DFT results

r2SCAN run on CrCoP (space group Pnma), (010) surface, 3.5 Å film (remark: doubtful: it includes the strain energy of another functional's geometry) finished: surface energy σ = 2.3 J/m²
r2SCAN+D3(BJ)-ATM run on CaIr2O6(10-11) (space group P-31m, trigonal), 9.9 Å thin film (remark: doubtful) finished: surface energy σ = 1.0 J/m²
PET-OMat-S (machine-learned potential) run on AuAg4In(100) (space group Cmmm, orthorhombic), 4.1 Å thin film finished: surface energy σ = 0.8 J/m²
r2SCAN+D4 run on NaCuF3(001) (space group Pnma, orthorhombic), 10.7 Å thin film (remark: doubtful: the cells may differ in a second way, such as a distortion that only some of them made, so their differences needn't come from the stated change) finished: surface energy σ = 0.5 J/m²